Task: estimate the HSE06 result for B substituting for C (next to 3 Si and 1 Ti) in NbTi2SiC4 (P3m1) (1 in 16) (remark: doubtful: it includes the strain energy of another functional's geometry).
Answer: substitutional energy 0.9 eV

Q: What does optB88-vdW give for a neutral Ni vacancy (11-fold site) in ScNi6P4 (P-6m2) (33-atom cell)?
A: The density of electronic states g(E) within roughly 0.4 eV on either side of the Fermi level is 0.539 states/eV per atom.